compound, symmetry, case, theory, remark, E_form [eV]
Rb₂MgMnF₆, P4/mmm, "neutral vacancy on the Rb sublattice, 30-atom cell, from the pure elements", GGA-PBEsol, not the ground state, 3.04
Ga₂PSb, P1, "neutral vacancy on the Sb sublattice (site 2 of 3), 24-atom cell, from the pure elements", LDA, doubtful: it includes the strain energy of another functional's geometry, 2.57
Sn₂GeSi, Ama2, "neutral native Ge interstitial, 32-atom cell, from the pure elements", GGA-PBEsol, -, 1.31
NbMoN₂, P6̄m2, "neutral vacancy on the Nb sublattice, 36-atom cell, from the pure elements", r²SCAN, -, 1.05